First-principles data

At the GGA-PBE level, AlVO4 (I-4m2, no. 119) (+1% (100) biaxial strain) (remark: doubtful) shows a mean electron effective mass of 0.45 m_e.